Task: estimate the HSE06 result for the Ra-Ca-Sn compound RaCaSn (space group P4/nmm, tetragonal).
Answer: computed bandgap energy 0.61 eV

Q: What does r2SCAN+rVV10 give for TlAg2EuTe4 (space group P4mm)?
A: The shear modulus G is 18 GPa and the elastic modulus is 46 GPa.

Task: estimate the r2SCAN result for strontium tantalum oxide (Sr4Ta2O9) (space group C2/c, monoclinic).
Answer: magnetization M 0.00 μB/atom

Task: estimate the r2SCAN+rVV10 result for manganese chromium titanium nitride (Mn2CrTi2N5) (space group R3m, rhombohedral).
Answer: magnetization M 0.00 μB/atom

Task: estimate the r2SCAN result for the Mn-Fe-Sn compound MnFeSn4 (space group P4/m, tetragonal).
Answer: density ρ 8.00 g/cm3, E_hull (compound itself excluded from the hull) 92 meV per atom, cohesive energy per atom 3.41 eV/atom and DOS at the Fermi level 0.44 per eV per atom

Q: What does PBE give for V5SnC3H (space group Pmn21, orthorhombic)?
A: The bulk modulus K is 200 GPa.

Q: What does r2SCAN give for magnesium nickel oxide (MgNi2O4) (space group I41/amd, tetragonal)?
A: The density ρ is 4.93 g/cm3, the cohesive energy per atom is 4.81 eV/atom and the DOS at the Fermi level is 0.03 per eV per atom.

Task: estimate the HSEsol result for CsGaSe2-mC16 (space group C2/c).
Answer: computed bandgap energy 3.51 eV

Q: What does r2SCAN+D4 give for H3OP (space group R3m, rhombohedral)?
A: The volume is 11.4 Å³/atom.

Task: estimate the r2SCAN result for m-B3Ni4.
Answer: bulk modulus K 234 GPa

Q: What does r2SCAN+U give for cubic perovskite SrFeO3 (space group Pm-3m)?
A: The energy cost of O2 loss is 0.94 eV per molecule and the mass loss as O2 in the first decomposition step is 2.1 %.

Q: What does PBE give for cobalt aluminum silicide (Co3Al3Si4) (space group Im-3m, cubic)?
A: The density ρ is 4.61 g/cm3, the E_hull (compound itself excluded from the hull) is -10 meV per atom, the cohesive energy per atom is 4.81 eV/atom and the DOS at the Fermi level is 0.31 per eV per atom.